Pt<sub>7</sub>Ag<sub>4</sub> (C2/m)
functional: GGA-PBEsol
minimum optical phonon frequency ω<sub>min</sub> at the Γ point (imaginary modes negative): 56.45 cm^-1

HfZrAs<sub>2</sub>S<sub>2</sub> (Imm2)
functional: MACE-MPA-0 (machine-learned potential)
minimum optical phonon frequency ω<sub>min</sub> at the Γ point (imaginary modes negative): 92.32 cm^-1

Ti<sub>2</sub>Zn<sub>5</sub>Si (Pbam)
functional: GGA-PBEsol
minimum optical phonon frequency ω<sub>min</sub> at the Γ point (imaginary modes negative): 85.34 cm^-1

Pt<sub>3</sub>Ni<sub>4</sub> (R3m)
functional: PET-OMat-S (machine-learned potential)
minimum optical phonon frequency ω<sub>min</sub> at the Γ point (imaginary modes negative): 40.22 cm^-1

Sr2ZnGeN (P21/m)
functional: GGA-PBEsol
minimum optical phonon frequency ω<sub>min</sub> at the Γ point (imaginary modes negative): 53.84 cm^-1

Sr<sub>3</sub>Au<sub>4</sub>Cu<sub>2</sub> (C2/m)
functional: PET-OMat-S (machine-learned potential)
minimum optical phonon frequency ω<sub>min</sub> at the Γ point (imaginary modes negative): 40.25 cm^-1

Sn2Ge3C (Imm2)
functional: DFT-LDA
minimum optical phonon frequency ω<sub>min</sub> at the Γ point (imaginary modes negative): 47.93 cm^-1

Ba2CuZn (P63/mmc)
functional: GGA-PBEsol
minimum optical phonon frequency ω<sub>min</sub> at the Γ point (imaginary modes negative): 14.30 cm^-1